Calculated properties

compound & method & remark & bond dissociation energy at 0 K [eV] \\
\hline
the gas-phase dissociation Pt(CO)2(PH3) → Pt(CO)(PH3) + CO & PBE0-D3(BJ)//ωB97X-D3(BJ) & not checked against measurements & 1.19 \\